First-principles data

- silicon, Sb–vacancy pair, charge -2, spin 1/2, about D3d symmetry, nucleus: Si with 4 Si at 2.35 to 2.36 Å, 3.92 Å from the atom with the most spin, mean of 12 alike: HSE (remark: probably depends on the cell's size; sensitive to the k-mesh) Voronoi spin population of the atom 0.005 electrons, s-orbital spin population in the atom's PAW sphere 0.001 electrons, atomic p spin population ρ_p (PAW sphere) 0.001 electrons